{"formula": "LiBGeS4", "sg": "I-4", "xc": "PBEsol", "min. optical phonon freq. at Γ (imag. as negative) [cm^-1]": 113.6, "average ε∞": 5.877, "directionally averaged long-wavelength refractive index": 2.424, "birefringence Δn (ne − no)": 0.050}
{"formula": "Ca2TaCo4Si3", "sg": "P-4m2", "xc": "PBEsol", "min. optical phonon freq. at Γ (imag. as negative) [cm^-1]": 80.96}
{"formula": "TaNbPd3", "sg": "P4mm", "xc": "PET-OMat-S (machine-learned potential)", "min. optical phonon freq. at Γ (imag. as negative) [cm^-1]": 56.09}
{"formula": "V8W", "sg": "I4/mmm", "xc": "PET-OMAD-S (machine-learned potential)", "min. optical phonon freq. at Γ (imag. as negative) [cm^-1]": 120.7}